DFT results

PBE+D3(BJ) predicts that Te_{S}⁰ (3-fold site) in a sheet of GeSb₂S₂Te₂ (supercell of 28 atoms) (remark: doubtful) has an ionization potential (IP) of 5.2 eV.
GGA-PBEsol predicts that the (100) surface of InGaAl2N4 [I-4] (4.6 Å film) has an ionization potential (IP) of 4.4 eV.